Simulation summary

compound; space group; functional; result
MgSb2F12; P-1; r2SCAN+rVV10; "rms displacement at 298 K (F, a) 0.128 Å; rms displacement at 298 K (F, b) 0.124 Å; rms displacement at 298 K (F, c) 0.132 Å"
Ca5Cr3O12Cl; P63; r2SCAN+U; "rms displacement at 298 K (Ca, c) 0.091 Å; rms displacement at 298 K (Ca, perpendicular to c) 0.109 Å; rms displacement at 298 K (Cr, c) 0.096 Å; rms displacement at 298 K (Cr, perpendicular to c) 0.083 Å; rms displacement at 298 K (Cl, c) 0.176 Å; rms displacement at 298 K (Cl, perpendicular to c) 0.116 Å"
Ni-Sn compound Ni3Sn4; C2/m; DFT-r2SCAN; "rms displacement at 298 K (Ni, a) 0.086 Å; rms displacement at 298 K (Ni, b) 0.081 Å; rms displacement at 298 K (Ni, c) 0.081 Å; rms displacement at 298 K (Sn, a) 0.079 Å; rms displacement at 298 K (Sn, b) 0.082 Å; rms displacement at 298 K (Sn, c) 0.078 Å"
LaBS3; P21/m; DFT-r2SCAN; "rms displacement at 298 K (S, a) 0.111 Å; rms displacement at 298 K (S, b) 0.114 Å; rms displacement at 298 K (S, c) 0.146 Å"
RbCuHfSe2S; Cmcm; DFT-r2SCAN; "rms displacement at 298 K (Rb, a) 0.134 Å; rms displacement at 298 K (Rb, b) 0.132 Å; rms displacement at 298 K (Rb, c) 0.136 Å; rms displacement at 298 K (Cu, a) 0.130 Å; rms displacement at 298 K (Cu, b) 0.125 Å; rms displacement at 298 K (Cu, c) 0.107 Å"
μ-Co7Nb6; -; DFT-r2SCAN; "rms displacement at 298 K (Nb, c) 0.070 Å; rms displacement at 298 K (Nb, perpendicular to c) 0.071 Å; rms displacement at 298 K (Co, c) 0.070 Å; rms displacement at 298 K (Co, perpendicular to c) 0.066 Å"
In3O2F5; Pnma; DFT-r2SCAN; "rms displacement at 298 K (In, a) 0.063 Å; rms displacement at 298 K (In, b) 0.074 Å; rms displacement at 298 K (In, c) 0.066 Å; rms displacement at 298 K (O, a) 0.069 Å; rms displacement at 298 K (O, b) 0.078 Å; rms displacement at 298 K (O, c) 0.076 Å"
magnesium indium rhodium oxide (MgInRhO4); P4122; DFT-r2SCAN; "rms displacement at 298 K (Mg, c) 0.074 Å; rms displacement at 298 K (Mg, perpendicular to c) 0.073 Å; rms displacement at 298 K (In, c) 0.069 Å; rms displacement at 298 K (In, perpendicular to c) 0.068 Å; rms displacement at 298 K (Rh, c) 0.056 Å; rms displacement at 298 K (Rh, perpendicular to c) 0.056 Å"
nickel manganese selenide (NiMnSe2); P-3m1; DFT-r2SCAN; "rms displacement at 298 K (Ni, c) 0.099 Å; rms displacement at 298 K (Ni, perpendicular to c) 0.093 Å; rms displacement at 298 K (Mn, c) 0.097 Å; rms displacement at 298 K (Mn, perpendicular to c) 0.107 Å; rms displacement at 298 K (Se, c) 0.091 Å; rms displacement at 298 K (Se, perpendicular to c) 0.085 Å"
InCuTeS; Cc; r2SCAN+rVV10; "rms displacement at 298 K (Te, a) 0.106 Å; rms displacement at 298 K (Te, b) 0.103 Å; rms displacement at 298 K (Te, c) 0.107 Å; rms displacement at 298 K (S, a) 0.107 Å; rms displacement at 298 K (S, b) 0.104 Å; rms displacement at 298 K (S, c) 0.106 Å"
titanium zinc carbide (Ti2ZnC); P63/mmc; DFT-r2SCAN; "rms displacement at 298 K (Ti, c) 0.067 Å; rms displacement at 298 K (Ti, perpendicular to c) 0.060 Å; rms displacement at 298 K (Zn, c) 0.077 Å; rms displacement at 298 K (Zn, perpendicular to c) 0.157 Å; rms displacement at 298 K (C, c) 0.077 Å; rms displacement at 298 K (C, perpendicular to c) 0.062 Å"
LaCN2Cl; P21/m; DFT-r2SCAN; "rms displacement at 298 K (N, a) 0.076 Å; rms displacement at 298 K (N, b) 0.099 Å; rms displacement at 298 K (N, c) 0.105 Å; rms displacement at 298 K (Cl, a) 0.101 Å; rms displacement at 298 K (Cl, b) 0.103 Å; rms displacement at 298 K (Cl, c) 0.098 Å"
RbV(SO4)2; R-3; r2SCAN+U; "rms displacement at 298 K (Rb, c) 0.200 Å; rms displacement at 298 K (Rb, perpendicular to c) 0.131 Å; rms displacement at 298 K (V, c) 0.117 Å; rms displacement at 298 K (V, perpendicular to c) 0.076 Å; rms displacement at 298 K (S, c) 0.110 Å; rms displacement at 298 K (S, perpendicular to c) 0.084 Å"
CaZn(CO3)2; R-3; DFT-r2SCAN; "rms displacement at 298 K (Ca, c) 0.086 Å; rms displacement at 298 K (Ca, perpendicular to c) 0.093 Å; rms displacement at 298 K (Zn, c) 0.091 Å; rms displacement at 298 K (Zn, perpendicular to c) 0.084 Å; rms displacement at 298 K (C, c) 0.088 Å; rms displacement at 298 K (C, perpendicular to c) 0.079 Å"
LaAgSnSe3; P21/m; r2SCAN+rVV10; "rms displacement at 298 K (Ag, a) 0.165 Å; rms displacement at 298 K (Ag, b) 0.143 Å; rms displacement at 298 K (Ag, c) 0.123 Å; rms displacement at 298 K (La, a) 0.102 Å; rms displacement at 298 K (La, b) 0.083 Å; rms displacement at 298 K (La, c) 0.102 Å"
yttrium silver indium sulfide (Y3Ag4InS8); R-3m; r2SCAN+rVV10; "rms displacement at 298 K (Ag, c) 0.182 Å; rms displacement at 298 K (Ag, perpendicular to c) 0.181 Å; rms displacement at 298 K (Y, c) 0.138 Å; rms displacement at 298 K (Y, perpendicular to c) 0.098 Å; rms displacement at 298 K (In, c) 0.116 Å; rms displacement at 298 K (In, perpendicular to c) 0.107 Å"